Simulation summary

## Ti3WPt2 (space group P4/mmm)
PBEsol results
in-plane ρλ product: 8.065 10⁻¹⁶ Ω m²
ρλ product along [001]: 13.32 10⁻¹⁶ Ω m²
Hill-averaged Poisson ratio: 0.367
longitudinal sound speed in the polycrystalline material: 4.729 km s⁻¹
polycrystalline transverse sound velocity: 2.167 km s⁻¹
Θ_D (elastic): 292.4 K

## VMo (space group P4/nmm)
r2SCAN results
in-plane ρλ product: 6.243 10⁻¹⁶ Ω m²
ρλ product along [001]: 7.069 10⁻¹⁶ Ω m²

## tetragonal diplatinum silicide
PBEsol results
in-plane ρλ product: 16.89 10⁻¹⁶ Ω m²
ρλ product along [001]: 6.147 10⁻¹⁶ Ω m²

## SrAu2In (space group R-3m)
r2SCAN results
in-plane ρλ product: 9.738 10⁻¹⁶ Ω m²
ρλ product along [001]: 23.25 10⁻¹⁶ Ω m²

## Ta2RuN (space group P-6m2)
PBEsol results
in-plane ρλ product: 6.688 10⁻¹⁶ Ω m²
ρλ product along [001]: 22.51 10⁻¹⁶ Ω m²

## MoSi2-type Ti2Zn
PBEsol results
in-plane ρλ product: 9.446 10⁻¹⁶ Ω m²
ρλ product along [001]: 10.61 10⁻¹⁶ Ω m²

## LaCuSi (space group P-6m2)
PBEsol results
in-plane ρλ product: 19.52 10⁻¹⁶ Ω m²
ρλ product along [001]: 33.58 10⁻¹⁶ Ω m²

## Zr2MoC2N (space group P-3m1)
PBEsol results
in-plane ρλ product: 13.04 10⁻¹⁶ Ω m²
ρλ product along [001]: 16.73 10⁻¹⁶ Ω m²
Hill-averaged Poisson ratio: 0.238
longitudinal sound speed in the polycrystalline material: 8.232 km s⁻¹
polycrystalline transverse sound velocity: 4.827 km s⁻¹
Θ_D (elastic): 706.3 K

## BaY (space group P-6m2)
r2SCAN results
in-plane ρλ product: 15.99 10⁻¹⁶ Ω m²
ρλ product along [001]: 18.63 10⁻¹⁶ Ω m²

## Ba2AgCu (space group P4/mmm)
PBEsol results
in-plane ρλ product: 10.75 10⁻¹⁶ Ω m²
ρλ product along [001]: 13.95 10⁻¹⁶ Ω m²
Hill-averaged Poisson ratio: 0.295
longitudinal sound speed in the polycrystalline material: 2.716 km s⁻¹
polycrystalline transverse sound velocity: 1.466 km s⁻¹
Θ_D (elastic): 156.8 K

## TaZrC2 (space group R3m), on the lattice of TaNbC2
r2SCAN results
in-plane ρλ product: 10.24 10⁻¹⁶ Ω m²
ρλ product along [001]: 18.13 10⁻¹⁶ Ω m²

## WPt3 (space group P4/mmm)
r2SCAN results
in-plane ρλ product: 5.569 10⁻¹⁶ Ω m²
ρλ product along [001]: 11.94 10⁻¹⁶ Ω m²

## MgAg3 (space group I4/mmm)
LDA results
in-plane ρλ product: 9.152 10⁻¹⁶ Ω m²
ρλ product along [001]: 8.452 10⁻¹⁶ Ω m²

## Sc2ZrAlN (space group P4/mmm)
PBEsol results
in-plane ρλ product: 16.71 10⁻¹⁶ Ω m²
ρλ product along [001]: 13.50 10⁻¹⁶ Ω m²
Hill-averaged Poisson ratio: 0.215
longitudinal sound speed in the polycrystalline material: 7.577 km s⁻¹
polycrystalline transverse sound velocity: 4.568 km s⁻¹
Θ_D (elastic): 587.2 K

## Ti4RuCu (space group P4/mmm)
PBEsol results
in-plane ρλ product: 9.954 10⁻¹⁶ Ω m²
ρλ product along [001]: 30.09 10⁻¹⁶ Ω m²
Hill-averaged Poisson ratio: 0.291
longitudinal sound speed in the polycrystalline material: 6.181 km s⁻¹
polycrystalline transverse sound velocity: 3.358 km s⁻¹
Θ_D (elastic): 453.4 K

## SrNi2Si2 (space group I4/mmm)
PBEsol results
in-plane ρλ product: 8.908 10⁻¹⁶ Ω m²
ρλ product along [001]: 11.30 10⁻¹⁶ Ω m²
Hill-averaged Poisson ratio: 0.249
longitudinal sound speed in the polycrystalline material: 5.508 km s⁻¹
polycrystalline transverse sound velocity: 3.183 km s⁻¹
Θ_D (elastic): 416.3 K

## BaMg3La2 (space group P4/mmm)
PBEsol results
in-plane ρλ product: 18.02 10⁻¹⁶ Ω m²
ρλ product along [001]: 23.07 10⁻¹⁶ Ω m²
Hill-averaged Poisson ratio: 0.245
longitudinal sound speed in the polycrystalline material: 3.522 km s⁻¹
polycrystalline transverse sound velocity: 2.047 km s⁻¹
Θ_D (elastic): 211.7 K

## Y2SiSe (space group P4/mmm)
r2SCAN results
in-plane ρλ product: 40.08 10⁻¹⁶ Ω m²
ρλ product along [001]: 42.77 10⁻¹⁶ Ω m²

## Pt3Te2 (space group R32)
PBEsol results
in-plane ρλ product: 22.56 10⁻¹⁶ Ω m²
ρλ product along [001]: 24.14 10⁻¹⁶ Ω m²
Hill-averaged Poisson ratio: 0.361
longitudinal sound speed in the polycrystalline material: 3.597 km s⁻¹
polycrystalline transverse sound velocity: 1.676 km s⁻¹
Θ_D (elastic): 204.3 K

## ZrTaC (space group R3m), lattice parameters set to TiTaC values
r2SCAN results
in-plane ρλ product: 10.75 10⁻¹⁶ Ω m²
ρλ product along [001]: 8.188 10⁻¹⁶ Ω m²

## CuRh2Zn (space group I-4m2), lattice parameters set to IrRh2Zn values
r2SCAN results
in-plane ρλ product: 14.67 10⁻¹⁶ Ω m²
ρλ product along [001]: 18.60 10⁻¹⁶ Ω m²

## Ti4Cu (space group I4/mmm)
PBEsol results
in-plane ρλ product: 11.62 10⁻¹⁶ Ω m²
ρλ product along [001]: 18.04 10⁻¹⁶ Ω m²
Hill-averaged Poisson ratio: 0.324
longitudinal sound speed in the polycrystalline material: 5.867 km s⁻¹
polycrystalline transverse sound velocity: 2.994 km s⁻¹
Θ_D (elastic): 400.3 K

## Zr2ZnC (space group R-3m)
r2SCAN results
in-plane ρλ product: 15.68 10⁻¹⁶ Ω m²
ρλ product along [001]: 30.61 10⁻¹⁶ Ω m²

## Ta2AuMg (space group P4/mmm), lattice parameters set to Ta2AuAl values
PBEsol results
in-plane ρλ product: 7.456 10⁻¹⁶ Ω m²
ρλ product along [001]: 21.42 10⁻¹⁶ Ω m²